DFT results

Calculations on Li7AlNb2O10 [P1, triclinic] with r²SCAN yield an electron polaron level below the CBM of 2.25 eV, an energy gain on self-trapping of an excess electron of 1.01 eV and a Nb-centered electron polaron level depth of 2.25 eV.

Calculations on alpha-Mg2V2O7 [P21/c] with r²SCAN yield an electron polaron level below the CBM of 1.78 eV, an energy gain on self-trapping of an excess electron of 0.86 eV and a small electron polaron binding energy on a metal or metalloid site of 0.86 eV.

Calculations on vanadium pentafluoride [Pnma, orthorhombic] with r2SCAN+rVV10 yield an electron polaron level below the CBM of 2.02 eV, an energy gain on self-trapping of an excess electron of 0.93 eV and a small electron polaron binding energy on a metal or metalloid site of 0.93 eV.

Calculations on Bi5O7I [Ibca] with r2SCAN+rVV10 yield an electron polaron level below the CBM of 1.07 eV and an energy gain on self-trapping of an excess electron of 0.28 eV.

Calculations on Li2Nb4O11 [C2/c, monoclinic] with r²SCAN yield an electron polaron level below the CBM of 0.90 eV and an energy gain on self-trapping of an excess electron of 0.19 eV.

Calculations on NaBaLaWO6 [Pnnn, orthorhombic] with r²SCAN yield an electron polaron level below the CBM of 1.07 eV, an energy gain on self-trapping of an excess electron of 0.24 eV and a small electron polaron binding energy on a metal or metalloid site of 0.24 eV.

Calculations on lithium metazirconate [C2/c, monoclinic] with r²SCAN yield an electron polaron level below the CBM of 2.12 eV, an energy gain on self-trapping of an excess electron of 0.72 eV and a Zr-centered electron polaron level depth of 2.12 eV.

Calculations on Sn3SiO4(PO4)2 [P1] with r²SCAN yield an electron polaron level below the CBM of 3.20 eV, an energy gain on self-trapping of an excess electron of 1.35 eV and a Sn-centered electron polaron level depth of 3.20 eV.